F_C in cubic diamond (C) (1×10²⁰ cm⁻³ of defects in the +1 charge state, neglecting phonon-carrier scattering) was studied in HSE06 (partly with r2SCAN force constants) + T-matrix and Boltzmann transport (remark: the same calculation in r2SCAN missed its lab check on dopants that give free carriers; from a small supercell, whose images affect the defect strongly), where its mode-averaged phonon-defect scattering rate at 4 THz with only the interatomic force constants (IFCs) perturbed equals 0.71 ns⁻¹, its mode-averaged phonon-defect scattering rate at 6 THz with only the interatomic force constants (IFCs) perturbed equals 5.0 ns⁻¹, its mode-averaged phonon-defect scattering rate at 8 THz with only the interatomic force constants (IFCs) perturbed equals 31 ns⁻¹, its mode-averaged phonon-defect scattering rate at 12 THz with only the interatomic force constants (IFCs) perturbed equals 220 ns⁻¹, its mode-averaged phonon-defect scattering rate at 16 THz with only the interatomic force constants (IFCs) perturbed equals 120 ns⁻¹ and its mode-averaged phonon-defect scattering rate at 24 THz with only the interatomic force constants (IFCs) perturbed equals 120 ns⁻¹.

Cu_Ge in zinc-blende GeSi [F4̄3m] (ordered host, 1×10²⁰ defects per cm³ in charge state -1, excluding free-carrier scattering) was studied in HSE06 (partly with r2SCAN force constants) + T-matrix and Boltzmann transport (remark: the same calculation in r2SCAN missed its lab check on dopants that give free carriers; rough, as its electronic state depends on the k-points; the real, disordered material conducts heat much less well; the force constants are rough), where its mode-averaged phonon-defect scattering rate at 0.5 THz with only the interatomic force constants (IFCs) perturbed equals 0.28 ns⁻¹, its mode-averaged phonon-defect scattering rate at 1 THz with only the interatomic force constants (IFCs) perturbed equals 7.9 ns⁻¹, its mode-averaged phonon-defect scattering rate at 1.5 THz with only the interatomic force constants (IFCs) perturbed equals 140 ns⁻¹, its mode-averaged phonon-defect scattering rate at 2 THz with only the interatomic force constants (IFCs) perturbed equals 220 ns⁻¹, its mode-averaged phonon-defect scattering rate at 3 THz with only the interatomic force constants (IFCs) perturbed equals 87 ns⁻¹ and its mode-averaged phonon-defect scattering rate at 4 THz with only the interatomic force constants (IFCs) perturbed equals 73 ns⁻¹.

Within PBEsol (partly with r2SCAN force constants) + T-matrix and Boltzmann transport, Zr_B in B1 N1 [F4̄3m] (1×10²⁰ cm⁻³ of defects in the +1 charge state, neglecting phonon-carrier scattering) (remark: the same calculation in r2SCAN missed its lab check on dopants that give free carriers; the defect's scattering is probably a little low; from a small supercell, whose images affect the defect strongly) is found to have a mode-averaged phonon-defect scattering rate at 3 THz with only the interatomic force constants (IFCs) perturbed of 1.9 ns⁻¹, a mode-averaged phonon-defect scattering rate at 4 THz with only the interatomic force constants (IFCs) perturbed of 7.2 ns⁻¹, a mode-averaged phonon-defect scattering rate at 6 THz with only the interatomic force constants (IFCs) perturbed of 78 ns⁻¹, a mode-averaged phonon-defect scattering rate at 8 THz with only the interatomic force constants (IFCs) perturbed of 510 ns⁻¹, a mode-averaged phonon-defect scattering rate at 12 THz with only the interatomic force constants (IFCs) perturbed of 190 ns⁻¹ and a mode-averaged phonon-defect scattering rate at 16 THz with only the interatomic force constants (IFCs) perturbed of 130 ns⁻¹.

Ag_In in bixbyite In₂O₃ [Ia3̄] (In(C2) site, charge q = 0, n_def = 1e20 cm⁻³) was studied in r2SCAN + T-matrix and Boltzmann transport (remark: this method missed its lab check; the change in the bonds probably reaches beyond the atoms calculated), where its mode-averaged phonon-defect scattering rate at 0.5 THz with only the interatomic force constants (IFCs) perturbed equals 0.015 ns⁻¹, its mode-averaged phonon-defect scattering rate at 1 THz with only the interatomic force constants (IFCs) perturbed equals 0.21 ns⁻¹, its mode-averaged phonon-defect scattering rate at 1.5 THz with only the interatomic force constants (IFCs) perturbed equals 1.1 ns⁻¹, its mode-averaged phonon-defect scattering rate at 2 THz with only the interatomic force constants (IFCs) perturbed equals 4.0 ns⁻¹, its mode-averaged phonon-defect scattering rate at 3 THz with only the interatomic force constants (IFCs) perturbed equals 19 ns⁻¹ and its mode-averaged phonon-defect scattering rate at 4 THz with only the interatomic force constants (IFCs) perturbed equals 30 ns⁻¹.

Nb_C in 3C-SiC [F4̄3m] (charge state +1, off-center Nb, free-carrier scattering neglected, defect concentration 1×10²⁰ cm⁻³) was studied in HSE06 (partly with r2SCAN force constants) + T-matrix and Boltzmann transport (remark: the same calculation in r2SCAN missed its lab check on dopants that give free carriers; the defect's scattering is probably a little low; from a small supercell, whose images affect the defect strongly), where its mode-averaged phonon-defect scattering rate at 2 THz with only the interatomic force constants (IFCs) perturbed equals 0.35 ns⁻¹, its mode-averaged phonon-defect scattering rate at 3 THz with only the interatomic force constants (IFCs) perturbed equals 2.2 ns⁻¹, its mode-averaged phonon-defect scattering rate at 4 THz with only the interatomic force constants (IFCs) perturbed equals 11 ns⁻¹, its mode-averaged phonon-defect scattering rate at 6 THz with only the interatomic force constants (IFCs) perturbed equals 250 ns⁻¹, its mode-averaged phonon-defect scattering rate at 8 THz with only the interatomic force constants (IFCs) perturbed equals 200 ns⁻¹ and its mode-averaged phonon-defect scattering rate at 12 THz with only the interatomic force constants (IFCs) perturbed equals 140 ns⁻¹.

Within HSE06 (partly with r2SCAN force constants) + T-matrix and Boltzmann transport, Sn on P's site in zinc-blende GaP [F-43m] (charge -1, no free-carrier scattering, 1e20 defects/cm³) (remark: the same calculation in r2SCAN missed its lab check on dopants that give free carriers; the defect's scattering is probably a little low) is found to have a mode-averaged phonon-defect scattering rate at 0.5 THz with only the interatomic force constants (IFCs) perturbed of 0.0035 ns⁻¹, a mode-averaged phonon-defect scattering rate at 1 THz with only the interatomic force constants (IFCs) perturbed of 0.064 ns⁻¹, a mode-averaged phonon-defect scattering rate at 1.5 THz with only the interatomic force constants (IFCs) perturbed of 0.44 ns⁻¹, a mode-averaged phonon-defect scattering rate at 2 THz with only the interatomic force constants (IFCs) perturbed of 2.6 ns⁻¹ and a mode-averaged phonon-defect scattering rate at 3 THz with only the interatomic force constants (IFCs) perturbed of 60 ns⁻¹.

Feᵢ in beta-Ga₂O₃ [C2/m] (defect density 1e20 cm-3, +1 charge state, 3 unpaired spins, electron-phonon scattering not included) was studied in PBEsol (partly with r2SCAN force constants) + T-matrix and Boltzmann transport (remark: the same calculation in r2SCAN missed its lab check on dopants that give free carriers; the defect's scattering is probably a little low; leaves out scattering by the defect's spin or reorientation; the longest shear waves are probably too slow; rough, as an atom is too loosely held to be harmonic), where its mode-averaged phonon-defect scattering rate at 1 THz with only the interatomic force constants (IFCs) perturbed equals 0.85 ns⁻¹.

Within PBEsol (partly with r2SCAN force constants) + T-matrix and Boltzmann transport, interstitial Al in MgO [Fm-3m] (charge +3, no free-carrier scattering, 1e20 defects/cm³) (remark: the same calculation in r2SCAN missed its lab check on dopants that give free carriers; the defect's scattering is probably a little low) is found to have a mode-averaged phonon-defect scattering rate at 2 THz with only the interatomic force constants (IFCs) perturbed of 110 ns⁻¹, a mode-averaged phonon-defect scattering rate at 3 THz with only the interatomic force constants (IFCs) perturbed of 430 ns⁻¹, a mode-averaged phonon-defect scattering rate at 4 THz with only the interatomic force constants (IFCs) perturbed of 470 ns⁻¹, a mode-averaged phonon-defect scattering rate at 6 THz with only the interatomic force constants (IFCs) perturbed of 250 ns⁻¹, a mode-averaged phonon-defect scattering rate at 8 THz with only the interatomic force constants (IFCs) perturbed of 270 ns⁻¹ and a mode-averaged phonon-defect scattering rate at 12 THz with only the interatomic force constants (IFCs) perturbed of 350 ns⁻¹.

H on N's site in beta-Si3N4 [P63/m] (2c (on the threefold axis) N site, neutral, H relaxed off the site, 1e20 defects/cm³) was studied in PBEsol (partly with r2SCAN force constants) + T-matrix and Boltzmann transport (remark: the same calculation in r2SCAN missed its lab check; this method makes the pure crystal's conductivity far too high; rough, as an atom is too loosely held to be harmonic), where its mode-averaged phonon-defect scattering rate at 2 THz with only the interatomic force constants (IFCs) perturbed equals 18 ns⁻¹, its mode-averaged phonon-defect scattering rate at 3 THz with only the interatomic force constants (IFCs) perturbed equals 130 ns⁻¹, its mode-averaged phonon-defect scattering rate at 4 THz with only the interatomic force constants (IFCs) perturbed equals 140 ns⁻¹, its mode-averaged phonon-defect scattering rate at 6 THz with only the interatomic force constants (IFCs) perturbed equals 82 ns⁻¹, its mode-averaged phonon-defect scattering rate at 8 THz with only the interatomic force constants (IFCs) perturbed equals 100 ns⁻¹ and its mode-averaged phonon-defect scattering rate at 12 THz with only the interatomic force constants (IFCs) perturbed equals 100 ns⁻¹.

Hf on Zn's site in ZnInGaO4 [R3m] (ordered model, charge +2, no free-carrier scattering, 1e20 defects/cm³) was studied in HSE06 (partly with r2SCAN force constants) + T-matrix and Boltzmann transport (remark: the same calculation in r2SCAN missed its lab check on dopants that give free carriers; the defect's scattering is probably a little low; the real, disordered material conducts heat much less well), where its mode-averaged phonon-defect scattering rate at 0.5 THz with only the interatomic force constants (IFCs) perturbed equals 0.011 ns⁻¹, its mode-averaged phonon-defect scattering rate at 1 THz with only the interatomic force constants (IFCs) perturbed equals 0.15 ns⁻¹, its mode-averaged phonon-defect scattering rate at 1.5 THz with only the interatomic force constants (IFCs) perturbed equals 0.95 ns⁻¹, its mode-averaged phonon-defect scattering rate at 2 THz with only the interatomic force constants (IFCs) perturbed equals 5.9 ns⁻¹, its mode-averaged phonon-defect scattering rate at 3 THz with only the interatomic force constants (IFCs) perturbed equals 42 ns⁻¹ and its mode-averaged phonon-defect scattering rate at 4 THz with only the interatomic force constants (IFCs) perturbed equals 30 ns⁻¹.

Within HSE06 (partly with r2SCAN force constants) + T-matrix and Boltzmann transport, Nᵢ in zinc-blende BAs (1×10²⁰ cm⁻³ of defects in the +1 charge state, neglecting phonon-carrier scattering) (remark: the same calculation in r2SCAN missed its lab check on dopants that give free carriers; from a small supercell, whose images affect the defect strongly; rough, as an atom is too loosely held to be harmonic) is found to have a mode-averaged phonon-defect scattering rate at 1.5 THz with only the interatomic force constants (IFCs) perturbed of 0.68 ns⁻¹, a mode-averaged phonon-defect scattering rate at 2 THz with only the interatomic force constants (IFCs) perturbed of 2.7 ns⁻¹, a mode-averaged phonon-defect scattering rate at 3 THz with only the interatomic force constants (IFCs) perturbed of 30 ns⁻¹, a mode-averaged phonon-defect scattering rate at 4 THz with only the interatomic force constants (IFCs) perturbed of 130 ns⁻¹, a mode-averaged phonon-defect scattering rate at 6 THz with only the interatomic force constants (IFCs) perturbed of 51 ns⁻¹ and a mode-averaged phonon-defect scattering rate at 8 THz with only the interatomic force constants (IFCs) perturbed of 33 ns⁻¹.

Tl_Si in Si (1×10²⁰ cm⁻³ of defects in the -1 charge state, neglecting phonon-carrier scattering) was studied in HSE06 (partly with r2SCAN force constants) + T-matrix and Boltzmann transport (remark: the same calculation in r2SCAN missed its lab check on dopants that give free carriers), where its mode-averaged phonon-defect scattering rate at 1 THz with only the interatomic force constants (IFCs) perturbed equals 0.027 ns⁻¹, its mode-averaged phonon-defect scattering rate at 1.5 THz with only the interatomic force constants (IFCs) perturbed equals 0.14 ns⁻¹, its mode-averaged phonon-defect scattering rate at 2 THz with only the interatomic force constants (IFCs) perturbed equals 0.51 ns⁻¹, its mode-averaged phonon-defect scattering rate at 3 THz with only the interatomic force constants (IFCs) perturbed equals 10 ns⁻¹, its mode-averaged phonon-defect scattering rate at 4 THz with only the interatomic force constants (IFCs) perturbed equals 110 ns⁻¹ and its mode-averaged phonon-defect scattering rate at 6 THz with only the interatomic force constants (IFCs) perturbed equals 60 ns⁻¹.